Calculated properties

| formula | symmetry | theory | Eg(evGW0) − Eg(G0W0) [eV] |
|---|---|---|---|
| Hf2N2Se | Immm | derived from evGW0 from r2SCAN and from G₀W₀@r2SCAN | 0.12 |
| orthorhombic Hf₂ON₂ | Cmc2₁ | derived from evGW0 from r2SCAN and from G₀W₀@r2SCAN | 0.14 |